NaV5S8 [Cm]
functional: r2SCAN shifted to the HSE06 gap
long-wavelength limit of the optical refractive index n_∞: 3.34
high-frequency dielectric constant ε_∞: 11.2
n at 589 nm: 3.45
Δn(λ → ∞): 0.254
Δn at 589 nm: 0.761
direct absorption edge (α = 1 μm⁻¹): 1.29 eV

Ba₆Rh₅O₁₅ [No. 155]
functional: DFT-r2SCAN
Ba 5p orbital occupancy per atom: 5.9
normalized first moment of the occupied Ba 5p projected density of states about the VBM: -11.91 eV
Rh 4d orbital occupancy per atom: 7.1
normalized first moment of the occupied Rh 4d projected density of states about the VBM: -3.33 eV
O 2p orbital occupancy per atom: 5.0
normalized first moment of the occupied O 2p projected density of states about the VBM: -3.52 eV

Bi₁₄O₂₀(SO₄) [No. 8]
functional: DFT-r2SCAN
⟨V_Bader⟩(Bi): 20.5 Å³
⟨V_Bader⟩(S): 3.6 Å³
⟨V_Bader⟩(O): 15.2 Å³

Li3La2CeS6 [C2/m]
functional: r2SCAN shifted to the HSE06 gap
calculated optical absorption onset relative to E_g: 0.22 eV
direct absorption edge (α = 10 μm⁻¹): 5.13 eV
direct absorption coefficient at 589 nm: 0.00 per μm
ideal solar conversion efficiency of a 0.5 micron thick PV cell without phonon-assisted absorption: 4.9 %